Simulation summary

## Sc4SiGe3O14 (R-3m)
OFR2 results
remark: doubtful: it includes the strain energy of another functional's geometry
energy of mixing from Sc2Si2O7 and Sc2Ge2O7 in the Fd-3m structure: 1.889 meV/atom